crystal  system  method  remark  log10 of the forward rate per vacant site (s⁻¹) from the gas at a reactant partial pressure of 1 Torr and 25 °C  log10 of the forward rate per vacant site (s⁻¹) from the gas at a reactant partial pressure of 1 Torr and 250 °C  log10 of the forward rate per vacant site (s⁻¹) from the gas at a reactant partial pressure of 1 Torr and 600 °C  decadic logarithm of the barrier-crossing rate constant in s⁻¹ from the adsorbed state at 25 °C  decadic logarithm of the barrier-crossing rate constant in s⁻¹ from the adsorbed state at 250 °C  decadic logarithm of the barrier-crossing rate constant in s⁻¹ from the adsorbed state at 600 °C
α-quartz SiO2(10-10) with 7.6 vicinal silanols per nm²  etch step (*O)2SiF2 + Cl2(g) → (*O)SiClF2 + *OCl (Cl2 breaking the Si-O back bond; once the site has reacted with 1 HF), 1.31 nm² cell  transition-state theory on HSE06-D3(BJ)//r²SCAN+rVV10 with a ωB97M-V cluster correction  r2SCAN+rVV10 missed its lab check on barriers; a lower path may exist  -56.2  -31.2  -17.7  -51.1  -24.1  -9.7